{"compound": "zinc-blende GaP", "space_group": "F-43m", "system": "Si_Ga-Si_Ga, C2v-symmetric defect, net charge +1", "method": "HSE06 at r²SCAN's lattice", "average distance between the other of the two defect Si atoms and its 4 neighbouring P atoms in a supercell of 64 lattice sites sampled at a single k-point [angstrom]": 2.286, "mean separation of one of the defect's two silicon atoms from 4 neighbouring phosphorus atoms in a cell of 64 lattice sites sampled at one k-point [angstrom]": 2.286}